We ran GGA-PBE on W2MoS5Se (space group Cm, no. 8) (ε_[010] = +2%, uniaxial) (remark: doubtful) and found that its conduction-band effective mass is 0.63 m_e.

When CuBr (F-43m) is measured, the electron mass is 0.28 m_e (from emission band temperature shift, exciton-electron collision emission). When zinc-blende CuBr is calculated with GFN1-xTB (tight binding), the conduction-band effective mass is 0.32 m_e.

When ordered Sc0.4In0.2Al0.4N (space group I4/mmm, no. 139) (ε_[001] = +1%, uniaxial) is calculated with GGA-PBEsol, the conduction-band effective mass is 0.26 m_e.

When OsSb2 (space group Pnnm, no. 58) is calculated with LDA (remark: doubtful: the gap is so narrow that the bands may be inverted), the conduction-band effective mass is 0.66 m_e.

In the lab, unstrained TiO2 (anatase, I41/amd) shows an electron mass of 1 m_e (smallest effective mass, slightly oxygen-deficient). When TiO2-B (ε_biax = +1.5% in the (001) plane) is calculated with GFN1-xTB (tight binding) (remark: doubtful), the conduction-band effective mass is 2.65 m_e.

When ordered LiTa0.5Nb0.5O3 (space group R3, no. 146) (+2% (0001) biaxial strain, out-of-plane dimension fixed) is calculated with GGA-PBEsol (remark: doubtful: differences from other cells or methods may come from unequal k-meshes, smearings or other settings), the conduction-band effective mass is 1.24 m_e.

When ordered K0.5Li0.5Ta0.5Nb0.5O3 (space group R3, no. 146) is calculated with r²SCAN, the conduction-band effective mass is 1.50 m_e.

When ZnSiCl6 (space group P-3, no. 147) is calculated with GGA-PBE, the conduction-band effective mass is 1.73 m_e.

We ran PBEsol+D3 on a sheet of In2SeS and found that its conduction-band effective mass is 0.20 m_e.

When SnGeSi2O8 (space group Imm2) is calculated with GGA-PBE, the conduction-band effective mass is 0.27 m_e.

We ran r2SCAN+D3(BJ) on ordered WS0.5Se1.5 (space group C2/m, no. 12) (+1.5% shear deformation between [010] and [100]) (remark: doubtful) and found that its conduction-band effective mass is 0.51 m_e.

When Sn4S5Se3 (space group Cm) (+0.8% uniaxial strain along [100]) is calculated with GGA-PBEsol, the conduction-band effective mass is 0.36 m_e.

When MgSiAs2O8 (space group Amm2, no. 38) (uniaxial ε_[010] = +2%, ε⊥ = 0) is calculated with r²SCAN, the conduction-band effective mass is 0.41 m_e.

When RbCaBr2I (space group Pmma) (+1.2% uniaxial strain along [001]) is calculated with LDA, the conduction-band effective mass is 0.33 m_e.

We ran mBJ on YAlN2 (space group Ima2, no. 46) and found that its conduction-band effective mass is 0.35 m_e.

When CdZn3O4 (space group Cm) is calculated with r²SCAN, the conduction-band effective mass is 0.14 m_e.

We ran LDA on SnSi4Ge5 (space group Cm) and found that its conduction-band effective mass is 0.23 m_e.

We ran LDA on GeBiSbTe4 (space group R-3m, no. 166) (uniaxial ε_[1-100] = +2%, ε⊥ = 0) and found that its conduction-band effective mass is 0.13 m_e.

We ran GGA-PBEsol on ordered InGa0.5Al0.5O3 (space group R3, no. 146) and found that its conduction-band effective mass is 0.22 m_e.

We ran GGA-PBEsol on AlBN2 (space group R3m, no. 160) and found that its conduction-band effective mass is 0.42 m_e.

When ordered WSe1.75S0.25 (space group Cm, no. 8) (ε_biax = -1% in the (001) plane) is calculated with PBE+D3(BJ) (remark: doubtful), the conduction-band effective mass is 0.44 m_e.

We ran r²SCAN on Pb2HfSnO6 (space group Pmm2, no. 25) and found that its conduction-band effective mass is 0.34 m_e.

When BaTiO3 (P4mm) is measured, the electron mass is 6.5 m_e (n-type). We ran GGA-PBEsol on BaTiO3 (space group Pm-3m, no. 221) (keeping the PbTiO3 lattice) and found that its conduction-band effective mass is 0.54 m_e.

We ran GGA-PBEsol on AgCu2I3 (space group I-4m2) and found that its conduction-band effective mass is 0.14 m_e.